First-principles data

formula	space group	theory	result
Ag₂CuNTe₄	P4̄2₁m, no. 113	r2SCAN	ρ 6.524 g/cm³; average distance from each atom to its closest neighbor 2.409 Å; lattice parameter along the a axis 6.226 Å; unit-cell edge length c 10.55 Å
RbCrTe₂O₈	P3̄, no. 147	PBEsol+DMFT	largest persistent d-electron local moment in the paramagnet 2.905 μ_B; highest instantaneous on-site magnetic moment of the d electrons 3.052 μ_B